## Hg3 Se2 Te4 Zn3 (Pmm2, no. 25), neutral mercury vacancy (VHg) (site 2 of 3), 24-atom cell
B3LYP results
calculated widest DOS gap near the Fermi level EF: 1.430 eV
calculated HOMO-LUMO gap: 1.430 eV

## Sr2ZnGa4Ge3 (P-4m2), neutral Ge-on-Ga antisite (site 1 of 3), 40-atom cell, from the pure elements
PET-OMat-S (machine-learned potential) results
defect formation energy: 0.49 eV

## YSeO3F (P21/c), (001) surface, 3.5 Å film
HSE results
calculated band-gap energy: 6.36 eV

## Bi2 In4 Li2 S3 Se1 (C2, no. 5)
HSE results
calculated band-gap energy: 0.00 eV

## Rh1 Ti2 (001) (I4/mmm, no. 139), 19.4 Å film
optB86b-vdW results
electronic DOS in a window of about ±0.2 eV centered on the Fermi energy: 1.075 states/eV per atom

## Bi2 S3 (0001) (R-3c, no. 167), 9.3 Å film
HSE12 results
ionisation energy: 5.31 eV

## Al1 Ga2 In1 Se4 (P3m1, no. 156), zinc on the aluminum site (ZnAl) (next to 1 In and 3 Se), 1 in 6
r2SCAN+D3(BJ) results
cell parameter a: 3.826 Å
cell length c: 32.30 Å
average bond length at the dopant site (4 nearest neighbors): 2.505 Å
volume change per atom: -0.887 %

## Cd5OS4 (I-4m2)
DD-r2SCANH results
calculated widest DOS gap near the Fermi level EF: 2.166 eV
calculated HOMO-LUMO gap: 2.166 eV

## rock-salt CrN (Fm-3m), (001) surface, 6.1 Å film
r²SCAN results
remark: not the ground state
WF: 3.90 eV

## D022 TiAl3, antimony on the aluminum site (SbAl) (site 1 of 2), 1 in 27
GGA-PBEsol results
electronic DOS in a window of about ±0.4 eV centered on the Fermi energy: 0.397 states/eV per atom

## ZrIrSi (Pnma), (100) surface, 6.5 Å film
HISS+SOC results
electronic DOS in a window of about ±0.2 eV centered on the Fermi energy: 0.490 states/eV per atom

## Rh1 V7 (I4/mmm, no. 139)
SevenNet-0 (machine-learned potential) results
E_form: -0.16 eV per atom

## C1 Pt1 Sc3 (Imma, no. 74), neutral carbon vacancy (VC), 30-atom cell, from the pure elements
MACE-MPA-0 (machine-learned potential) results
defect formation energy: 1.27 eV

## Sb1 Ta5 (P2/m, no. 10)
r²SCAN results
cell parameter a: 4.603 Å
cell parameter along the b axis: 3.516 Å
cell length c: 7.083 Å
volumetric mass density: 15.44 g cm⁻³
average nearest-neighbor distance: 2.861 Å
Sb–neighbour distance averaged over the 14 closest atoms: 3.082 Å

## Ta5W3 (P4/mmm), Pb substituting for Ta (site 3 of 3), 1 in 20
DFT-LDA results
electronic DOS in a window of about ±0.4 eV centered on the Fermi energy: 0.857 states/eV per atom

## Pt7ZnCu (P312)
PET-OMAD-S (machine-learned potential) results
vt (polycrystal): 1.929 km s⁻¹
Debye temperature (elastic): 265.6 K